amorphous SiO₂ with an amorphous ZrO₂ overlayer, Zr atom (bonded to 7 O at 2.00 to 2.61 Å; 5.8 Å into the amorphous ZrO2 from the interface) in a stack | HSE06 hybrid DFT (remark: one small model of the interface) | Zr IAO charge (ground state): 1.63 e